{"formula": "manganese disulphide", "sg": "P-3m1", "xc": "HSE06", "total magnetic moment per atom [μB per atom]": 1.00}
{"formula": "PtPd3", "sg": "P-6m2", "case": "(11-20) surface, 6.8 Å film", "xc": "r2SCAN", "E_vac − EF [eV]": 4.78}